{"formula": "Cs2O2", "sg": "Immm", "xc": "r2SCAN", "net spin moment [μ_B/atom]": 0.0}
{"formula": "Ga3Co2", "sg": "P-3m1", "xc": "r2SCAN", "remark": "the magnetic order is undecided", "net spin moment [μ_B/atom]": 0.3}
{"formula": "bcc Co", "lab value": "saturation moment per atom 1.41 μB (bcc)", "xc": "r2SCAN", "net spin moment [μ_B/atom]": 1.9}
{"formula": "CaSbO2I", "sg": "P21/m", "xc": "r2SCANh", "net spin moment [μ_B/atom]": 0.0}
{"formula": "Zr3TiO8", "sg": "I-42m", "xc": "r2SCAN", "net spin moment [μ_B/atom]": 0.0}
{"formula": "MnMgTe2", "sg": "P-4m2", "xc": "HSE06", "net spin moment [μ_B/atom]": 0.0}
{"formula": "Al2SbP", "sg": "I-42d", "xc": "r2SCAN+rVV10", "net spin moment [μ_B/atom]": 0.0}
{"formula": "Pt2KS3", "sg": "R-3m", "xc": "r2SCAN", "net spin moment [μ_B/atom]": 0.0}
{"formula": "BiMn2O2(AsO4)", "sg": "Pnma", "xc": "r2SCAN+U", "net spin moment [μ_B/atom]": 0.0}
{"formula": "Y5Al3C4", "sg": "P4/mbm", "xc": "r2SCAN", "net spin moment [μ_B/atom]": 0.0}
{"formula": "rock-salt InP", "xc": "r2SCAN", "net spin moment [μ_B/atom]": 0.0}
{"formula": "Dy3Tb2S6", "sg": "C2/m", "xc": "r2SCAN", "remark": "4f moments left out", "net spin moment [μ_B/atom]": 0.0}
{"formula": "VIn2Se4", "sg": "P-3m1", "xc": "r2SCAN+rVV10", "net spin moment [μ_B/atom]": 0.0}
{"formula": "Mg2O5S", "sg": "C2/m", "xc": "r2SCAN", "net spin moment [μ_B/atom]": 0.0}
{"formula": "Ba3GaO5", "sg": "I4/mcm", "xc": "r2SCAN", "net spin moment [μ_B/atom]": 0.1}
{"formula": "Cu3AsS4", "sg": "Pmn21", "xc": "HSE06", "net spin moment [μ_B/atom]": 0.0}
{"formula": "GaZn2Ti3", "sg": "P4/mmm", "xc": "r2SCAN+rVV10", "remark": "the magnetic order is undecided", "net spin moment [μ_B/atom]": 0.0}
{"formula": "GaPtSc", "sg": "Pnma", "xc": "r2SCAN", "net spin moment [μ_B/atom]": 0.0}
{"formula": "GdZnGa", "sg": "P63/mmc", "xc": "r2SCAN", "net spin moment [μ_B/atom]": 2.5}
{"formula": "Mn3WP6O24", "sg": "R3", "xc": "r2SCAN+U", "net spin moment [μ_B/atom]": 0.1}
{"formula": "NbSi", "sg": "Pnma", "xc": "r2SCAN", "net spin moment [μ_B/atom]": 0.0}
{"formula": "wurtsalt ZnZrN2", "sg": "P3m1", "xc": "r2SCANh", "net spin moment [μ_B/atom]": 0.0}
{"formula": "VTcOF5·4H2O", "sg": "P21", "xc": "r2SCAN+U+rVV10", "remark": "the magnetic order is undecided", "net spin moment [μ_B/atom]": 0.1}
{"formula": "Bi14O24S", "sg": "Cm", "xc": "r2SCAN+rVV10", "net spin moment [μ_B/atom]": 0.0}
{"formula": "CuSmP2", "sg": "I4/mmm", "xc": "r2SCAN", "remark": "4f moments left out", "net spin moment [μ_B/atom]": 0.0}
{"formula": "Mn2LaGeN", "sg": "Cmcm", "xc": "r2SCAN", "net spin moment [μ_B/atom]": 0.0}
{"formula": "Ca2GeO4", "sg": "P-3m1", "xc": "r2SCAN", "net spin moment [μ_B/atom]": 0.0}
{"formula": "GeAs4Te7", "sg": "P-3m1", "xc": "r2SCAN+D4", "net spin moment [μ_B/atom]": 0.0}
{"formula": "alpha-InCuSe2", "xc": "r2SCAN+rVV10", "net spin moment [μ_B/atom]": 0.0}
{"formula": "MnCuCs2Cl6", "sg": "C2/m", "xc": "r2SCAN", "net spin moment [μ_B/atom]": 0.4}
{"formula": "Ba3Zr2S7", "sg": "I4/mmm", "xc": "r2SCAN+rVV10", "net spin moment [μ_B/atom]": 0.0}
{"formula": "HgAg2SiSe4", "sg": "I-42m", "xc": "r2SCAN", "net spin moment [μ_B/atom]": 0.0}